First-principles data

Task: estimate the DD-r²SCAN result for Taᵢ in monoclinic HfO₂ (space group P2₁/c) (M_tot = 1 μ_B at q = -2, M_tot = 0 μ_B at q = -3) (remark: one charge is never the lowest (negative U); the host also self-traps holes; such values missed their lab check).
Answer: vertical emission energy for radiative hole capture at charge state -3 5.37 eV